We ran DFT-r2SCAN on Sc4BN5 (Ama2) and found that its E_form is -1.9 eV/atom.

When YBiIrO5 (yttrium bismuth iridium oxide) (P2_1/c) is calculated with r2SCAN+rVV10, the E_form is -1.9 eV/atom.

When Be4NiO5 (Pmn21) is calculated with DFT-r2SCAN, the E_form is -2.6 eV/atom.

When intermetallic TaMoMn4 (F-43m) is calculated with DFT-r2SCAN, the E_form is 0.0 eV/atom.

We ran DFT-r2SCAN on Sr5PtC2S2 (Pmmm) and found that its E_form is -1.0 eV/atom.

We ran DFT-PBEsol on intermetallic Hf3Ti2Co2Pd13 (P4/mmm) and found that its E_form is -0.7 eV/atom.

We ran DFT-r2SCAN on Re2WCN (R3m) and found that its E_form is -0.1 eV/atom.

We ran r2SCAN+U on CuSiO3 (copper metasilicate) (Cmc2_1) and found that its E_form is -2.2 eV/atom.

We ran DFT-r2SCAN on TaW2N5 (tantalum tungsten nitride) (Pca2_1) and found that its E_form is -0.8 eV/atom.

When Fe3NS2 (Imm2) is calculated with DFT-r2SCAN, the E_form is -0.4 eV/atom.

We ran DFT-r2SCAN on ThAlSi2 (thorium aluminum silicide) (P-6m2) and found that its E_form is -0.4 eV/atom.

When CuInO5As (P-1) is calculated with r2SCAN+rVV10, the E_form is -1.4 eV/atom.

When HfCdMgLi2O5 (P1) is calculated with DFT-r2SCAN, the E_form is -2.6 eV/atom.

When intermetallic Zr3Ti2Mn3 (P6/mmm) (ISPIN = 1) is calculated with DFT-r2SCAN, the E_form is 0.1 eV/atom.

When TaMo2C2 (P63/mmc) is calculated with DFT-r2SCAN, the E_form is -0.1 eV/atom.

When FeCr3TiTe6 (R3) is calculated with DFT-r2SCAN, the E_form is -0.4 eV/atom.

We ran DFT-r2SCAN on CuGe2O5 (Pmma) and found that its E_form is -1.5 eV/atom.

When YIrO4 (Pc) is calculated with DFT-r2SCAN, the E_form is -2.0 eV/atom.

When La2WO5(O2) (Pnma) is calculated with r2SCAN+rVV10, the E_form is -2.8 eV/atom.

We ran DFT-r2SCAN on AuCu4Li2AsCl (P4/nmm) and found that its E_form is -0.6 eV/atom.

We ran DFT-r2SCAN on Ni7Fe10TiO24 (nickel iron titanium oxide) (C2/m) and found that its E_form is -1.6 eV/atom.

We ran DFT-r2SCAN on La2NiO5 (lanthanum nickel oxide) (C2/c) and found that its E_form is -2.5 eV/atom.

We ran DFT-r2SCAN on LaHfNbO5 (Cmc21) and found that its E_form is -3.4 eV/atom.

When Y2TiSnO6 (yttrium titanium tin oxide) (P2_1/m) is calculated with r2SCAN+rVV10, the E_form is -3.2 eV/atom.

We ran r2SCAN+rVV10 on YScHfSe5 (P2/c) and found that its E_form is -1.9 eV/atom.

We ran r2SCAN+rVV10 on intermetallic FeNi2Bi (C2/m) and found that its E_form is 0.0 eV/atom.

We ran r2SCAN+rVV10 on Mg5SiP2 (C2/c) and found that its E_form is -0.6 eV/atom.

We ran DFT-r2SCAN on Zr7Mn2Ru2AlO2 (Imm2) and found that its E_form is -1.1 eV/atom.

We ran DFT-r2SCAN on YGa3O6 (yttrium gallium oxide) (P4_2/nmc) and found that its E_form is -2.5 eV/atom.

When CrP (chromium phosphide) (Pnma) is calculated with r2SCAN+rVV10, the E_form is -0.6 eV/atom. When it is measured, the formation enthalpy is -106.7 kJ/mol (298 K, relative to red phosphorus).

When Bi2SbSe3 (P-3m1) is calculated with r2SCAN+D4, the E_form is -0.4 eV/atom.

When W2CrCu3 (P63/mmc) is calculated with DFT-r2SCAN, the E_form is 0.3 eV/atom.